Q: What does r²SCAN give for an In atom (with a share of the trapped electrons; neighbours O at 2.07, 2.40, 2.41 and 2.46 Å; nearest metal In at 3.00 Å; 1.59 Å from the defect) at an O vacancy (charge 0; the missing O was bonded to 3 In and 1 Zn; nearest metals In at 1.6 Å, In at 2.1 Å, In at 2.4 Å, Zn at 2.7 Å and In at 3.7 Å) in amorphous In-Zn-O with In:Zn = 2:1 (remark: not checked against measurements; a learned potential made the glass; it may ionize in a larger cell; with the core hole its sign may differ)?
A: The initial-state indium 1s core-electron binding energy minus its mean value in the film without defects is 0.40 eV and the change in the atom's initial-state In 1s binding energy on introducing the defect is 0.30 eV.

Q: What does r²SCAN give for an In atom (bonded to 6 O; 2.71 Å from the defect) at interstitial H (charge -1; as a hydroxyl; nearest metals Ga at 2.5 Å, In at 2.7 Å, Ga at 2.8 Å, Ga at 3.0 Å and In at 3.1 Å) in amorphous In-Ga-O with In:Ga = 1:2 (remark: not checked against measurements; a learned potential made the glass; metals trap two of the electrons, and in HSE06 such forms are almost never as stable as charge +1; without the cell's charged background, about 0.2 eV higher per unit of positive charge; with the core hole its sign may differ)?
A: The initial-state indium 1s core-electron binding energy minus its mean value in the film without defects is -0.41 eV and the change in the atom's initial-state In 1s binding energy on introducing the defect is -0.06 eV.

Task: estimate the r²SCAN result for an In atom (bonded to 5 O; to 6 O without the defect; 2.41 Å from the defect) at an O vacancy holding one H (charge +1; as H on metal; the missing O was bonded to 3 In and 1 Ga; nearest metals Ga at 2.0 Å, In at 2.1 Å, In at 2.2 Å, In at 2.4 Å and In at 3.6 Å) in amorphous In-Ga-O with In:Ga = 3:1 (remark: not checked against measurements; a learned potential made the glass; without the cell's charged background, about 0.2 eV higher per unit of positive charge; with the core hole its sign may differ).
Answer: initial-state indium 1s core-electron binding energy minus its mean value in the film without defects 0.17 eV and change in the atom's initial-state In 1s binding energy on introducing the defect 0.21 eV

Q: What does r²SCAN give for an In atom (bonded to 6 O; 2.82 Å from the defect) at interstitial H (charge +1; as a hydroxyl; nearest metals Ga at 2.3 Å, In at 2.8 Å, Ga at 3.0 Å, Zn at 3.1 Å and Ga at 3.2 Å) in amorphous In-Ga-Zn oxide (In:Ga:Zn = 1:4:1) (remark: not checked against measurements; a learned potential made the glass; includes a lasting rearrangement of the glass; without the cell's charged background, about 0.2 eV higher per unit of positive charge; with the core hole its sign may differ)?
A: The initial-state indium 1s core-electron binding energy minus its mean value in the film without defects is -0.18 eV and the change in the atom's initial-state In 1s binding energy on introducing the defect is 0.13 eV.